{"compound": "Ta2OsPtSn2", "space_group": "P-4m2", "system": "without spin polarization", "method": "r2SCAN meta-GGA", "volume [Å³ per atom]": 20.1}
{"compound": "LiY2TeBr5", "space_group": "P1", "method": "rev-vdW-DF2", "volume [Å³ per atom]": 26.1}